MgWRh6 [P4/mmm]; HSE06; DOS near E_F (about ±0.4 eV): 0.517 states/eV per atom
FeCu3Sb4Te4 [Pm]; HSE06 (remark: not the ground state); net magnetization: 0.25 μB per atom
Bi3SbSeTe5 [R3m], point defect S_Se, 1 in 4; HSE06+D3(BJ); calculated largest gap near E_F: 0.552 eV; calculated energy separation between the highest filled and lowest empty states: 0.552 eV
K2PtI6 [P4/mnc], Te substituting for I (5-fold site), 1 in 24; LDA; net μ_spin per cell: 1 μB; maximum atom-resolved spin moment: 0.646 μB
Ca2RuGa3 [P63/mmc], (10-10) surface plane, 9.5 Å film; PBEsol; electron work function: 2.75 eV
MnBiSe2Br, (001)-oriented slab, about 13 Å thick, with In for the outermost Bi; HSE12; calculated band gap: 0.00 eV
CaMgY2, (110) film, about 8 Å thick (on the ordered crystal's own axes); HSE06; DOS near E_F (about ±0.2 eV): 0.910 states/eV per atom
Hf5Fe4Zn [P4/mmm], (110) surface plane, 4.4 Å film; HSE06 (remark: doubtful: it includes the strain energy of another functional's geometry); surface energy: 2.46 J/m²
Mn4CuS8 [F-43m], (001) surface plane, 4.6 Å film; WC (remark: not the ground state; doubtful: it includes the strain energy of another functional's geometry); surface energy: 0.52 J/m²
MgCo2V2O8 [C2/m]; PBEsol+U; maximum atom-resolved spin moment: 2.634 μB
MgCuP [F-43m], neutral point defect Cu_Mg, 24-atom cell; r2SCAN (remark: doubtful); net μ_spin per cell: 0.401 μB; maximum atom-resolved spin moment: 0.029 μB
Zr3Ni4Si2 [P-62m], (10-10) surface plane, 10.9 Å film; PBEsol; calculated band gap: 0.00 eV